SrAl2ZrO6 (R32), at 12 GPa | PBEsol | volume: 9.6 Å³ per atom
bismuth antimonide (F-43m) | rSCAN | volume: 44.9 Å³ per atom
cubic barium tin oxide, initially P4mm | GW (G₀W₀@PBE) | calculated band gap: 2.08 eV; vs experiment: band gap = 3.1 eV (perovskite)
ZrHf3Si2Ge2 (Pm) | revPBE | formation energy: -0.71 eV per atom